DFT results

## MgAs2Br2 (R-3m)
HSE06+D3 results
formation energy: -0.94 eV/atom